First-principles data

| Crystal | Symmetry | Theory | Transverse speed of sound in a polycrystal [km/s] | Elastic Debye temperature [K] |
|---|---|---|---|---|
| Sr2CdC3N6 | C2/m | PET-OMAD-S (machine-learned potential) | 2.135 | 288.6 |